Calculated properties

Within PBEsol on r²SCAN geometries, Co on Ru's site in RuSi (Pm-3m) (remark: a structure wasn't relaxed in its final electronic state) is found to have a magnetic moment of Co of 0 μB. the acid dissociation [Sr(SO4)(H2O)7] ⇌ [Sr(SO4)(OH)(H2O)5]⁻ + H2O + H⁺ in aqueous solution (ligand, in any protonation state: sulfate) was studied in LC-ωPBE-D3(BJ)/SMD//B3LYP-D4 with no outer waters and a literature proton hydration energy (remark: the same calculation in ωB97M-V/SMD missed its lab check; the method's mean absolute error on like measurements is 4.1 log units), where its pKa at 25 °C equals 19.2. the reaction AlH3(N(CH3)3)* → AlH2(N(CH3)3)* + H* on Al-terminated Al3Ti(110) precovered with 15.0 F per nm² (1.4 nm² of surface per periodic cell) was studied in rev-vdW-DF2 (remark: this method missed its lab check on clean surfaces' barriers; the surface itself rearranges; the layer rearranges into a lower form than its reference; an adsorbed state may be short-lived; it may split as it lands; the layer has a lower arrangement that the search missed; the barrier may be far too high, as the path may not begin at the reactant's lowest pose; counts from the reactant's rearranged layer; the top may be too high, as its layer is in a higher form than the reactant's; may include a further rebuilding of the surface), where its activation barrier from the adsorbed reactant equals 0.97 eV. Within transition-state theory on r²SCAN+rVV10, the reaction O-H* + O-GaCl2* → (O)2GaCl* + HCl (later ligand exchange; following O-H* + GaCl3 → O-GaCl2* + HCl; the grafted Ga is bonded to one O and two OH of the surface) on hydroxyl-covered β-Ga2O3(010) surface bearing 5.8 terminal and 5.8 bridging OH groups nm⁻² (cell cross-section 1.37 nm² parallel to the surface) (remark: this method missed its lab check on barriers; a lower path may exist; the products lie above the transition state; the saddle may be that of another motion) is found to have a log10 of the rate constant of crossing the barrier in s⁻¹ (100 °C) of -5.3, a log10 of the rate constant of crossing the barrier in s⁻¹ (200 °C) of -1.3, a log10 of the rate constant of crossing the barrier in s⁻¹ (300 °C) of 1.3 and a log10 of the rate constant of crossing the barrier in s⁻¹ (400 °C) of 3.1. An O atom (neighbours Ga at 1.90 Å (which has 4 O), Zn at 2.02 Å (4 O), In at 2.13 Å (5 O), In at 2.32 Å (5 O); 1.67 Å from the defect) at an O vacancy (charge +2; the missing O was bonded to 2 In, 1 Ga and 1 Zn; nearest metals Ga at 1.6 Å, Zn at 2.1 Å, In at 2.6 Å, In at 2.8 Å and Zn at 3.4 Å) in amorphous InGaZnO_x (In/Ga/Zn molar ratio 2/1/2) was studied in r²SCAN (remark: such values missed their lab check; a learned potential made the glass), where its quadrupole coupling C_Q of ¹⁷O equals -2.64 MHz and its field-gradient asymmetry η equals 0.76. Within transition-state theory on HSE06-D3(BJ)//r²SCAN+rVV10 with a ωB97M-V cluster correction, the reaction F* + H* → HF(g) (recombinative desorption) at the two atoms of one dimer (Si-F and Ge-H) on silicon (001)-2x1 passivated with chlorine except at the sites involved (calculated in a cell of 2.36 square nanometers) (remark: r2SCAN+rVV10 missed its lab check on barriers; the products lie above the transition state) is found to have a log10 of the rate constant of crossing the barrier in s⁻¹ (400 °C) of -5.8, a log10 of the rate constant of crossing the barrier in s⁻¹ (600 °C) of -1.4, a log10 of the rate constant of crossing the barrier in s⁻¹ (800 °C) of 1.3 and a log10 of the rate constant of crossing the barrier in s⁻¹ (1000 °C) of 3.2. Within rev-vdW-DF2, the band of the Si-Al stretch of Al bonded to two Al, C, N and Si (one mode per cell) at the reacting site after the step SiMe3* → SiMe2* + Me* (earlier: SiMe3(NMe2) dissociates at its bond to NMe2) on bare Al(111) (1.1 nm² cell) (remark: the product may have lower forms) is found to have a mean length of the stretching bonds of 2.510 Å. Within LC-ωPBE-D3(BJ)/SMD//B3LYP-D4, the cleavage by aqueous H3PO4 of the Ge–N bond in a GeF3-NH2 cluster modeling the oxidized surface of germanium nitride (associative pathway, 3 additional explicit waters, etchant concentration 1 mol/L) (remark: this method missed its lab check) is found to have a Gibbs energy of the reactant complex relative to the separated reactants (25 °C) of 29.9 kJ/mol, a Gibbs energy of the first intermediate relative to the separated reactants (adduct, 25 °C) of -48.9 kJ/mol, a Gibbs energy of the second transition state relative to the separated reactants (Ge-O forms, 25 °C) of -32.4 kJ/mol, a Gibbs energy of the second intermediate relative to the separated reactants (adduct, 25 °C) of -92.9 kJ/mol, a Gibbs energy of the third transition state relative to the separated reactants (Ge-N breaks and 3 H transfers, 25 °C) of 0.6 kJ/mol and a Gibbs energy of the product complex relative to the separated reactants (25 °C) of -79.5 kJ/mol.